near-interface Hf_In in an a-HfO₂/a-In₂O₃ stack (at a depth of 1.2 Å in amorphous In₂O₃ from interface 1, 5-fold coordinated by O) was studied in TASK (remark: one site in one model; shallow levels aren't counted), where its q for E_VBM ≤ E_F ≤ E_CBM in a-In₂O₃ equals 1 e.